Simulation summary

rhombohedral ZrHfO4 in R-3m by SevenNet-l3i5 (machine-learned potential) -> ΔE_f -3.37 eV atom⁻¹
tetragonal ZrVC2 in P4/nmm by r²SCAN (remark: doubtful: it includes the strain energy of another functional's geometry) -> ΔE_f -0.64 eV atom⁻¹
monoclinic In3Ag3Ni4 in P2/m by GGA-PBE -> ΔE_f 0.05 eV atom⁻¹
orthorhombic Fe3Cr3Na4O12 in F222 by PBE+U -> ΔE_f -1.74 eV atom⁻¹